Calculated properties

Within r2SCAN+rVV10, Ti2GeAs3 [P-4m2] is found to have an average volume per atom of 16.6 Å3/atom. Within r2SCANh, HfPt2Se5Te [Cm] is found to have a computed E_gap of 1.08 eV.